{"compound": "a Si vacancy near the interface of Si4O5N2 on Si(001)", "system": "0.6 Å into the Si from interface 2, at a site bonded to 2 O + 2 Si", "method": "TASK", "remark": "one site in one model; a nearby site is lower; a lower state of another sort isn't counted; the defect moves or rebonds away from this site; includes a wider rearrangement of the stack; its rebonding leaves an atom further out short of a bond; the same calculation in HSE06 missed its lab check", "Hubbard U of the defect level, U_eff, with q = -1 as the middle charge state [eV]": -0.40}